Computed values

the reaction Ir(CF3C(O)CC(CF3)O)* → Ir* + CF3C(O)CC(CF3)O* on Ir(100)
functional: optB88-vdW//rev-vdW-DF2
remark: this method puts whole depositions too far uphill
reaction energy (each species adsorbed separately): 0.03 eV

the reaction Ni(tmeda)Cl2* + AlH(CH3)2* → Ni(tmeda)Cl* + AlH(CH3)2Cl* on Al-terminated NiAl(100), tmeda: tetramethylethylenediamine
functional: RPBE//rev-vdW-DF2
remark: this method puts whole depositions too far uphill; a bond is so stretched that an adsorbate may be little more than its pieces
reaction energy (each species adsorbed separately): -0.17 eV